Simulation summary

CHOH on Cp-precovered Mo(110) (2.3 Cp/nm²), in-plane cell area 1.75 nm² by rev-vdW-DF2 → net QTAIM charge on the adsorbate -0.84 e, Δφ on adsorption 0.08 eV, ω_max of the adsorbate (harmonic) 3470 cm^-1
Ti(HCl)(NH)Cl2 on N/Ti-terminated TiN(100) by rev-vdW-DF2 (remark: some starts fell apart, so it may be short-lived) → net QTAIM charge on the adsorbate -0.59 e, change in work function due to adsorption of one adsorbate per 1.07 nm² 0.42 eV, ω_max of the adsorbate (harmonic) 3419 cm^-1
SiHCl2 adsorbed on the Si-terminated TaSi2(10-12) surface by rev-vdW-DF2 (remark: some starts fell apart, so it may be short-lived) → net QTAIM charge on the adsorbate -0.46 e, change in work function due to adsorption of one adsorbate per 1.53 nm² 0.07 eV, ω_max of the adsorbate (harmonic) 1456 cm^-1
Ta(NtBu)(NEt2)3 adsorbed on Si(100)-(2×1), with one H on each dimer atom, coverage 0.42 per nm², intact by r2SCAN+rVV10 → net atoms-in-molecules (Bader) charge on the adsorbate -0.02 e, VL shift upon adsorption -0.16 eV
tBuOH adsorbed on bare α-Al2O3(0001), coverage 0.73 per nm², intact by r2SCAN+rVV10 → net atoms-in-molecules (Bader) charge on the adsorbate 0.01 e, VL shift upon adsorption -0.75 eV
HfCp(NMe2)3 adsorbed on hydroxylated monoclinic ZrO2(-111), with 4.5 bridging OH per nm², coverage 0.75 per nm², intact by r2SCAN+rVV10 (remark: at best metastable, as a reacted form is lower in r2SCAN+rVV10) → net atoms-in-molecules (Bader) charge on the adsorbate 0.06 e, VL shift upon adsorption -0.08 eV
W(NtBu)2(NMe2)2 adsorbed on hydroxylated anatase TiO2(001), with 4.7 terminal OH per nm², adsorbed without dissociation, 0.39/nm² by r2SCAN+rVV10 (remark: the real surface's reconstruction is left out) → net atoms-in-molecules (Bader) charge on the adsorbate 0.28 e, VL shift upon adsorption -0.72 eV
SiMe4 adsorbed on Si0.5Ge0.5(100)-(2×1), with one Cl on each dimer atom, adsorbed without dissociation, 0.82/nm² by r2SCAN+rVV10 (remark: one random arrangement of the alloy) → net atoms-in-molecules (Bader) charge on the adsorbate 0.01 e, VL shift upon adsorption -0.01 eV
Mo(HF)NF/β-Mo2N(001) (mixed Mo/N termination) by rev-vdW-DF2 (remark: some starts fell apart, so it may be short-lived) → net QTAIM charge on the adsorbate -0.88 e, change in work function due to adsorption of one adsorbate per 1.08 nm² 0.28 eV, ω_max of the adsorbate (harmonic) 2562 cm^-1
cyclo[C(CH2CH3)CH2CHCHCHCH]* on Ru(10-11) by rev-vdW-DF2 → net QTAIM charge on the adsorbate -0.43 e, change in work function due to adsorption of one adsorbate per 0.93 nm² -1.18 eV, ω_max of the adsorbate (harmonic) 3060 cm^-1
SiH3SiH2 adsorbed on Si-terminated hexagonal MoSi2(10-11) by rev-vdW-DF2 (remark: a bond is so stretched that an adsorbate may be little more than its pieces; some starts fell apart, so it may be short-lived) → net QTAIM charge on the adsorbate -0.59 e, change in work function due to adsorption of one adsorbate per 1.07 nm² -0.24 eV, ω_max of the adsorbate (harmonic) 2118 cm^-1
CH3F on amorphous SiO2 with 4.1 OH/nm², adsorbed without dissociation, 0.69/nm² by r2SCAN+rVV10 (remark: one small patch, and a learned potential made the glass; the surface is metastable, as it has a lower form) → net atoms-in-molecules (Bader) charge on the adsorbate 0.01 e, VL shift upon adsorption 0.14 eV
AlH3Cl adsorbed on Cu(111) by rev-vdW-DF2 (remark: some starts fell apart, so it may be short-lived) → net QTAIM charge on the adsorbate -0.18 e, change in work function due to adsorption of one adsorbate per 0.9 nm² 0.51 eV, ω_max of the adsorbate (harmonic) 1427 cm^-1
RuO4 adsorbed on Al-terminated RuAl(100) precovered with 4.7 C2H5 per nm², 1.07 nm² cell by rev-vdW-DF2 (remark: the layer rearranges into a higher form than its reference, and a lower one may exist) → net QTAIM charge on the adsorbate -5.11 e, Δφ on adsorption 0.40 eV, ω_max of the adsorbate (harmonic) 567 cm^-1
SiHOH adsorbed on the W(110) surface by rev-vdW-DF2 → net QTAIM charge on the adsorbate -0.37 e, change in work function due to adsorption of one adsorbate per 1.14 nm² -0.20 eV, ω_max of the adsorbate (harmonic) 3708 cm^-1
B2 on Al/Ni-terminated NiAl(110) by rev-vdW-DF2 (remark: the surface itself rearranges) → net QTAIM charge on the adsorbate -2.00 e, change in work function due to adsorption of one adsorbate per 0.94 nm² -0.26 eV, ω_max of the adsorbate (harmonic) 890 cm^-1
CO adsorbed on fluorinated β-Ga2O3(010), with 2.9 terminal F and 8.7 bridging F per nm², coverage 0.73 per nm², intact by r2SCAN+rVV10 (remark: the surface is metastable, as it has a lower form) → net atoms-in-molecules (Bader) charge on the adsorbate 0.12 e, VL shift upon adsorption -0.39 eV
CH2NCH adsorbed on Al-terminated theta-CuAl2(001) by rev-vdW-DF2 → net QTAIM charge on the adsorbate -1.57 e, change in work function due to adsorption of one adsorbate per 1.46 nm² -0.38 eV, ω_max of the adsorbate (harmonic) 3113 cm^-1
SiH3SiH2SiH2 on Si-terminated CoSi2(111) with 6.3 preadsorbed CH2CHCH2 per nm², in-plane cell area 1.12 nm² by rev-vdW-DF2 (remark: the surface itself rearranges; the layer rearranges into a higher form than its reference, and a lower one may exist; an adsorbed state may be short-lived; the search may have missed a lower arrangement of the layer) → net QTAIM charge on the adsorbate -0.03 e, Δφ on adsorption 0.00 eV, ω_max of the adsorbate (harmonic) 2239 cm^-1
SiMe3(NHSiMe3) adsorbed on hydroxylated rutile SnO2(110), with 4.7 terminal OH and 4.7 bridging OH per nm², adsorbed without dissociation, 0.78/nm² by r2SCAN+rVV10 → net atoms-in-molecules (Bader) charge on the adsorbate 0.06 e, VL shift upon adsorption -0.21 eV
ZnEt2 adsorbed on bare Cu2O(111), adsorbed without dissociation, 0.81/nm² by r2SCAN+rVV10 (remark: at best metastable, as a reacted form is lower in r2SCAN+rVV10) → net atoms-in-molecules (Bader) charge on the adsorbate 0.15 e, VL shift upon adsorption -0.40 eV
atomic H adsorbed on Rh(111) precovered with 2.0 CH2CHCH2 per nm², 1.01 nm² cell by rev-vdW-DF2 → net QTAIM charge on the adsorbate -0.18 e, Δφ on adsorption 0.01 eV, ω_max of the adsorbate (harmonic) 1091 cm^-1
SiH3SiH2 adsorbed on Si-terminated NbSi2(10-12) by rev-vdW-DF2 (remark: some starts fell apart, so it may be short-lived) → net QTAIM charge on the adsorbate -0.72 e, change in work function due to adsorption of one adsorbate per 1.53 nm² -0.29 eV, ω_max of the adsorbate (harmonic) 2151 cm^-1
SiMe4 adsorbed on AlN(0001), with NH2 on three in four of the top Al atoms and NH3 on the rest, adsorbed without dissociation, 1.00/nm² by r2SCAN+rVV10 (remark: the slab has an unscreened polarization field) → net atoms-in-molecules (Bader) charge on the adsorbate -0.01 e, VL shift upon adsorption 0.25 eV